First-principles data

TiNi5, (010) film, about 10 Å thick, with Au for the outermost Ni by PBEsol (remark: doubtful) => vertical height h between the lowest and highest atoms 11.15 Å
SrAgCuSi2 [I-4m2, No. 119], substitutional Zn impurity at the Ag site, 1 in 5 by HSE06 => DOS within ~0.4 eV of EF 0.253 states/eV per atom